Calculated properties

WC predicts that neutral V_Rb in cubic InLiRb2F6 [Fm-3m, no. 225] (supercell size: 40 atoms) (remark: doubtful: the moment doesn't fit the electron count, so bands are partly filled on this k-mesh) has a net spin magnetisation per cell of 0.865 μB and a largest on-site spin moment of 0.029 μB.

TASK gives Te_As in a sheet of AsP3 (substituted fraction x = 1/12) a net spin magnetisation per cell of 1 μB and a largest on-site spin moment of 0.314 μB.

GAM predicts that a neutral P vacancy in PNO [I212121] (48-atom cell) has a net spin magnetisation per cell of 1 μB and a largest on-site spin moment of 0.298 μB.

DFT-r2SCAN predicts that K_Ba (site 3 of 3) in orthorhombic SnPd2Ba5 [Fmmm, no. 69] (substituted fraction x = 1/20) (remark: doubtful: the moment doesn't fit the electron count, so bands are partly filled on this k-mesh) has a net spin magnetisation per cell of 2.888 μB and a largest on-site spin moment of 0.059 μB.